Simulation summary

chalcopyrite zinc tin arsenide by HSE06 -> magnetic moment 0.0 μB/atom
Au3Rb4Cl [Im-3m] by r²SCAN+rVV10 -> magnetic moment 0.0 μB/atom
InNa2O2F [P63/mmc] by r2SCAN -> magnetic moment 0.0 μB/atom
HgZnS2 [Pmc21] by r²SCAN+rVV10 -> magnetic moment 0.0 μB/atom
CuTb3GeO7 [P63] by r2SCAN (remark: 4f moments left out) -> magnetic moment 0.0 μB/atom
Pb3O4BF [Pbcm] by r²SCAN+rVV10 -> magnetic moment 0.0 μB/atom
Au2AgNa [P4/mmm] by r2SCAN -> magnetic moment 0.0 μB/atom
Cs3P2F12Br [R-3c] by r²SCAN+rVV10 -> magnetic moment 0.0 μB/atom
CaKAs [P4/nmm] by r²SCAN+rVV10 -> magnetic moment 0.0 μB/atom
Ru3Zr3As2P [P-62m] by r2SCAN -> magnetic moment 0.0 μB/atom
Zr5Sc [P-62m] by r2SCAN -> magnetic moment 0.0 μB/atom
GaTl2LiF6 [Fm-3m] by r2SCAN -> magnetic moment 0.0 μB/atom
AgMgCa [Pnma] by r2SCAN -> magnetic moment 0.0 μB/atom
Sr3BaH4I4 [Pmm2] by r²SCAN+rVV10 -> magnetic moment 0.0 μB/atom
CoLi3F5 [P21] by HSE06 -> magnetic moment 0.0 μB/atom
Ga2CdPt3 [P4/mmm] by r2SCAN -> magnetic moment 0.0 μB/atom
IrCuO2 [R-3m] by r2SCAN -> magnetic moment 0.0 μB/atom
IrAuTe4 [P-3m1] by r²SCAN+D4 -> magnetic moment 0.0 μB/atom
Zr2VO9P [Aem2] by PBEsol -> magnetic moment 0.0 μB/atom
BiSbSe2S [P3m1] by r²SCAN+D4 -> magnetic moment 0.0 μB/atom
LaTeCl [Pnma] by r²SCAN+rVV10 -> magnetic moment 0.0 μB/atom
Sr2Au2GeSi [P-6m2] by r2SCAN -> magnetic moment 0.1 μB/atom
chalcopyrite cadmium germanium arsenide [I-42d] by r²SCAN+rVV10 -> magnetic moment 0.0 μB/atom
Sc4Sn3 [I-43d] by r2SCAN -> magnetic moment 0.0 μB/atom